formula & case & functional & remark & result \\
\hline
gaseous tetrafluorooxotungsten (WOF4) & W atom (bonded to O and 4 F), single molecule in vacuum & r²SCAN+rVV10 & - & bond length W-O 1.68 Å; bond length W-F 1.85 Å \\
clean RuAl(110) surface & W atom (bonded to O and 4 Cl, and to 2 Ru of the surface) of intact adsorbed WOCl4, surface concentration Γ = 1.00 nm⁻² & r²SCAN+rVV10 & at best metastable, as a reacted form is lower & bond length W-O 1.80 Å; shortest bond length W-Cl 2.32 Å; longest bond length W-Cl 2.68 Å; shortest bond length W-Ru (to the surface) 2.67 Å; longest bond length W-Ru (to the surface) 2.91 Å; height above the adsorbate-free surface's top heavy atom 2.2 Å \\